* WMoSTe3 (Imm2), -3% biaxial strain in the (010) plane: DFT (LDA) volume 21.8 Å³/atom